Simulation summary

According to r2SCAN+rVV10, Ca(111) on Ta-ended Ta2B(001) (CuAl2 structure) has an interfacial work of separation of 2.33 J m⁻², a min(W_sep, 2γ_metal) of 1.12 J m⁻², a contact angle (CA) of 0 ° and a vertical distance across the interface of 2.92 Å.
At the r2SCAN+rVV10 level, the tetragonal Sn(100)/orthorhombic GeS(100) interface (remark: this method failed a lab check: work of separation) shows an interfacial work of separation of 0.48 J m⁻².